DFT results

[r²SCAN] Gd4AsSe3 [I4/mmm] (remark: without scattering by electrons or spins; metallic, and in good metals electrons carry most of the heat; the lattice part leaves out scattering by electrons, so may be too high): lattice thermal conductivity along a at 300 K by the Boltzmann equation in r2SCAN = 31.46 W/(m K), lattice thermal conductivity along b at 300 K by the Boltzmann equation in r2SCAN = 31.46 W/(m K), lattice thermal conductivity along c at 300 K by the Boltzmann equation in r2SCAN = 25.21 W/(m K), mean lattice thermal conductivity with one isotope of each element at 300 K by the Boltzmann equation in r2SCAN = 30.42 W/(m K), lattice thermal conductivity in its best direction at 300 K by the Boltzmann equation in r2SCAN = 31.46 W/(m K)
[r2SCAN+rVV10] CdGa4Bi4S [R3m] (remark: without scattering by electrons; metallic, and in good metals electrons carry most of the heat; the lattice part leaves out scattering by electrons, so may be too high): lattice thermal conductivity along a at 300 K by the Boltzmann equation in r2SCAN = 8.11 W/(m K), lattice thermal conductivity along b at 300 K by the Boltzmann equation in r2SCAN = 8.11 W/(m K), lattice thermal conductivity along c at 300 K by the Boltzmann equation in r2SCAN = 5.68 W/(m K), mean lattice thermal conductivity with one isotope of each element at 300 K by the Boltzmann equation in r2SCAN = 7.34 W/(m K), lattice thermal conductivity in its best direction at 300 K by the Boltzmann equation in r2SCAN = 8.11 W/(m K)